First-principles data

At the r2SCAN+rVV10 level, Y in place of Zr paired with a vacancy of O at the 180° domain wall on (100) in polar orthorhombic (Pca21) ZrO2 (with the tetragonal pattern reversed and the polar layers in register, charge +1, defect at (0, 0, 0) and (-0.25, -0.25, 0.25) of the non-polar parent's cell, 3-fold O site, one defect per 51 Å² of wall, wall moving with oxygen crossing the cation plane) (remark: not checked against measurements) shows an E_b of the pristine domain wall (same wall area) of 0.077 eV.